{"compound": "gaseous GaF(OH)2⁻", "system": "doublet, anion of: fluorodihydroxogallium", "method": "ωB97X-D3(BJ)", "net Hirshfeld charge on the Ga atom [e]": 0.20, "net Hirshfeld charge on the F atom [e]": -0.43, "Hirshfeld charge on each OH ligand [e]": -0.39, "Hirshfeld spin population ρ_spin(Ga)": 0.76, "Hirshfeld spin population ρ_spin(F)": 0.07, "spin population of each hydroxido ligand (Hirshfeld)": 0.08}
{"compound": "eighth transition state in the aqueous cleavage of the Si-N bond of Si(NH2)3-NHSi(NH2)3 (a cluster model of silicon nitride) by HF with H3O⁺", "system": "3 further explicit waters, etchant at 1 mol/L, its parts already together, associative path; at this point: Si-N breaks", "method": "B3LYP-D4/C-PCM", "Si–N distance to the leaving group [Å]": 2.674, "imaginary frequency (absolute value) [1/cm]": 74}